DFT results

RPBE on rescaled r2SCAN geometries predicts that cleavage through a sheet of interstitial H in the (111) plane of Ir [Fm-3m] (15.63 H per nm² or 1 per primitive cell of the plane, neutral cell, cut between atomic planes 2.22 Å apart) (remark: not checked against measurements) has a change in the work of rigid separation from the pure host value, per hydrogen atom of -1.18 eV, a peak cohesive stress in unrelaxed cleavage, approximated by the stress at r2SCAN's peak-stress opening of 17.2 GPa and a relative change in peak traction compared with the pure crystal, estimated at the r2SCAN peak opening of -54.3 %.